- orthorhombic HfO2 in Pca2_1, Al(Hf)-H(i), charge +1, spin 1/2, about C1 symmetry, nucleus: Hf with 7 O at 2.08 to 2.28 Å, 3.46 Å from the atom with the most spin: PBEsol on HSE06 geometries (remark: a lower, rearranged state exists; the electron may be partly the host's own; the isotropic part lacks core polarization) isotropic component of the ¹⁷⁷Hf hyperfine tensor -9.93 MHz, dipolar ¹⁷⁷Hf hyperfine coupling constant T (A∥ = a_iso + 2T) -0.24 MHz
- ZrHfO4 in Pc, Si(Hf)-V(O), polar orthorhombic phase, Hf and Zr in alternate (001) planes, charge -1, spin 1/2, on the O site with 2 Hf and 1 Zr at a mean 2.11 Å, about C1 symmetry, nucleus: Hf with 6 O at 2.01 to 2.28 Å, 3.29 Å from the atom with the most spin: DD-PBE0 on HSE06 geometries (remark: the isotropic part lacks core polarization) isotropic component of the ¹⁷⁷Hf hyperfine tensor 24.7 MHz, dipolar ¹⁷⁷Hf hyperfine coupling constant T (A∥ = a_iso + 2T) 3.02 MHz